First-principles data

Task: estimate the PET-OMAD-S (machine-learned potential) result for TiNb2Mo (space group Fm-3m, cubic).
Answer: lowest zone-center optical phonon frequency (negative if imaginary) 166.1 cm⁻¹

Q: What does r2SCAN+D3(BJ) give for Ga4Al4Se7S (space group P3m1)?
A: The lattice parameter a is 3.726 angstrom and the c is 32.37 angstrom.

Task: estimate the MACE-MPA-0 (machine-learned potential) result for Sr2MnBiO6 (space group C2/m, monoclinic).
Answer: shear modulus (VRH average) 42.27 GPa, Young's modulus (Voigt–Reuss–Hill average) 112.6 GPa, maximum zone-centre vibrational frequency of the computational cell 443.5 cm⁻¹, Poisson's ratio (Hill) 0.332, longitudinal wave velocity of the polycrystalline aggregate 5.106 km s⁻¹ and transverse sound velocity vt of the polycrystalline aggregate 2.559 km s⁻¹

Task: estimate the MACE-MPA-0 (machine-learned potential) result for Y6TaO12 (space group R-3, rhombohedral).
Answer: K0 143 GPa

Task: estimate the GGA-PBEsol result for α-Sr2VO4(001) surface (12.6 Å film).
Answer: mean density of states in a window of roughly ±0.2 eV centred on EF 0.371 states/eV per atom and spin polarisation of the electronic states near the Fermi level 84.28 %

Task: estimate the HISS result for the (100) surface of In2Ga3As2Sb3 (space group Imm2) (8.6 Å film).
Answer: calculated lowest direct band-gap energy E_dir 1.183 eV

Q: What does GGA-PBEsol give for Mn4Pt2CuAg (space group C222, orthorhombic) (remark: not the ground state)?
A: The V/N is 14.1 Å^3/atom.

Task: estimate the SCAN+rVV10 result for Pt substituting for Rh in RhCoNiAl3 (space group P4mm, tetragonal) (1 in 4).
Answer: mean density of states in a window of roughly ±0.4 eV centred on EF 0.314 states/eV per atom, spin polarisation of the electronic states near the Fermi level 10.43 % and largest atomic spin magnetic moment 0.938 μ_B

Q: What does EAM (force field) give for Co6PdPt3Ni6 (space group Fmm2, orthorhombic)?
A: The V/N is 11.8 Å^3/atom.

Task: estimate the GGA-PBEsol result for Nb substituting for Sn in Sr2SnF8 (space group C2/m, monoclinic) (1 in 4).
Answer: net spin magnetisation per cell 1 μ_B

Task: estimate the HSE06+D3(BJ) result for V2MoSe6 (space group P-1).
Answer: mean density of states in a window of roughly ±0.4 eV centred on EF 0.226 states/eV per atom

Q: What does GGA-PBEsol give for GaAlNAs(100) surface (space group Pmn2_1, orthorhombic) (6.9 Å film)?
A: The ionization potential is 5.18 eV.

Q: What does GGA-PBEsol give for tetragonal cesium pertechnetate(001) surface (7.0 Å film)?
A: The EA is 3.56 eV.

Q: What does AM05 give for a neutral missing Si atom (site 2 of 5) in ordered Ge0.2Si0.8 (space group I-4m2, tetragonal) (50-atom cell, Si-rich) (remark: doubtful: it includes the strain energy of another functional's geometry)?
A: The ΔEf is 3.69 eV.

Q: What does LDA give for neutral Pt on the Fe site in Fe4Pt4Ni5 (space group P-1, triclinic) (26-atom cell, from the pure elements) (remark: doubtful: it includes the strain energy of another functional's geometry)?
A: The ΔEf is -0.22 eV.

Task: estimate the GGA-PBEsol result for Mn4Fe3RuNi4Ga4 (space group P-43m).
Answer: transverse sound velocity vt of the polycrystalline aggregate 3.191 km s⁻¹ and elastic-constant Debye temperature TD 468.8 K